Computed values

At the HSE06//r2SCAN+rVV10 level, H/diamond(100), coverage 4.0 H nm⁻², adsorbed on the clean 2×1 reconstruction with symmetric dimers (1.01 nm² cell) (remark: r2SCAN+rVV10 missed its lab check on level shifts; r2SCAN+rVV10's magnetism here may be an artefact) shows a highest occupied energy level of the slab with respect to vacuum of -5.77 eV and a CBM of the slab vs. vacuum of -3.20 eV.

According to r2SCAN+rVV10 on rescaled rev-vdW-DF2 geometries, Si in place of one Zr atom 1.1 Å below the Si-terminated ZrSi2(021) surface (axes c < a < b) (remark: the same calculation in rev-vdW-DF2 missed its lab check on pure metals; reference state: metastable, as a structure with a displaced host atom lies lower) has an E_segr from a like site at 4.6 Å depth to this site (negative if exothermic) of -1.39 eV.

According to r²SCAN, a Ga atom (bonded to 4 O at 1.82 to 1.95 Å) in amorphous In-Ga oxide (In:Ga = 2:1) (defect-free, quenched sample 2) (remark: such values missed their lab check; a learned potential made the glass) has a NQCC C_Q for Ga-71 of 25.5 MHz and a quadrupole asymmetry parameter η of 0.25.

According to transition-state theory on r2SCAN+rVV10, the reaction [C6H6N]* + Mo(C6H6)2 → [C6H6N]Mo(C6H6)* + C6H6 at a full inhibitor layer of aniline (bound by aniline + OH* → C6H6N* + H2O; 4.5 per nm²), less one molecule per cell, on OH-terminated amorphous Al2O3 (7.2 OH nm⁻²) (1.11 nm² cell, gas at 10 Pa) (remark: not checked against measurements; a structure isn't fully relaxed; from a constrained structure, not a true saddle; one patch of a glass that a learned potential made; the slab has a lower form; the true top may be higher; with estimated vibrations) has a log₁₀ of the net reaction rate per surface site (s⁻¹) at 150 °C, side reactions ignored of -22.4, a log₁₀ of the net reaction rate per surface site (s⁻¹) at 250 °C, side reactions ignored of -17.9 and a log₁₀ of the net reaction rate per surface site (s⁻¹) at 350 °C, side reactions ignored of -14.9.